Calculated properties

Task: estimate the BEEF-vdW result for Zr2Pd3Ag in #99.
Answer: DOS near EF (about ±0.2 eV) 0.400 states/eV per atom

Task: estimate the rMS-RPBEl result for In3Al2NAs4 in Imm2 (on the lattice of In3Al2NP4).
Answer: DOS near EF (about ±0.2 eV) 0.019 states/eV per atom

Task: estimate the r²SCAN result for RhCo3Zn4 in #123 (using the RhPt3Zn4 cell parameters).
Answer: DOS near EF (about ±0.2 eV) 0.523 states/eV per atom, spin polarization near EF -29.02 % and max. atomic spin moment ms 1.756 μB

Task: estimate the SOGGA result for PtCdAg2 in #187.
Answer: DOS near EF (about ±0.2 eV) 0.365 states/eV per atom, average Fermi velocity 8.709 10⁵ m/s, free-carrier plasma energy averaged over all directions 6.743 eV, ab-plane unscreened plasma frequency 7.330 eV, Drude plasma energy ħω_p along the c axis 5.380 eV and product of resistivity and electron mean free path, averaged over directions 9.929 10⁻¹⁶ Ω m²

Task: estimate the r²SCAN result for PdNi2InSb in #156.
Answer: DOS near EF (about ±0.2 eV) 0.519 states/eV per atom

Task: estimate the HSE result for A15 Mo3Ir (+1% strain applied along the [111] axis).
Answer: DOS near EF (about ±0.2 eV) 0.820 states/eV per atom, energy difference ΔE with respect to the unstrained lattice 1.196 meV/atom and longitudinal stress in uniaxial tension (+) or compression (−) 2.489 GPa

Q: What does GGA-PBEsol give for L12 PdAu3 in Pm-3m (remark: doubtful)?
A: The DOS near EF (about ±0.2 eV) is 0.322 states/eV per atom and the average Fermi velocity is 8.326 10⁵ m/s.

Q: What does GGA-PBEsol give for CrGa2Se4 in #164 (using the CrGa2S4 cell parameters)?
A: The DOS near EF (about ±0.2 eV) is 0.440 states/eV per atom, the spin polarization near EF is 53.14 % and the max. atomic spin moment ms is 3.591 μB.

Task: estimate the r²SCAN result for Mg6Ga2N in Fm-3m.
Answer: DOS near EF (about ±0.2 eV) 0.407 states/eV per atom

Task: estimate the optB88-vdW result for Mo2GeSi3 in #5.
Answer: DOS near EF (about ±0.2 eV) 0.263 states/eV per atom

Q: What does PBEsol+SOC give for LaOsGe3 in #107?
A: The DOS near EF (about ±0.2 eV) is 0.396 states/eV per atom.

Q: What does r²SCAN give for BaSr2Cu in #99?
A: The DOS near EF (about ±0.2 eV) is 0.975 states/eV per atom, the free-carrier plasma energy averaged over all directions is 2.905 eV, the ab-plane unscreened plasma frequency is 2.842 eV, the Drude plasma energy ħω_p along the c axis is 3.028 eV, the product of resistivity and electron mean free path, averaged over directions is 22.91 10⁻¹⁶ Ω m² and the (ρλ)_ab is 21.67 10⁻¹⁶ Ω m².